DFT results

PdPtGe (Pnma), (201) surface; DFT (r2SCAN); surface formation energy 1.0 J m-2
CsNiAs (001) (Pnma, #62); DFT (r2SCAN); surface formation energy 0.2 J m-2
Cs2Mg2(SO4)3 (11-21) (P63, #173); DFT (r2SCAN) (remark: perhaps lowered by a distortion); surface formation energy 0.6 J m-2
LiPt3B (10-10) (P-62m, #189); DFT (r2SCAN); surface formation energy 1.4 J m-2
BaIr2Ge2 (001) (I4/mmm, #139); r2SCAN+rVV10; surface formation energy 1.0 J m-2
LaNi4Pb (111) (F-43m, #216); r2SCAN+rVV10; surface formation energy 1.5 J m-2
LuTa7Rh2 (001) (P4/mmm, #123); DFT (r2SCAN); surface formation energy 1.8 J m-2
CsSiHSe (11-1) (P21/m, #11); r2SCAN+rVV10; surface formation energy 0.3 J m-2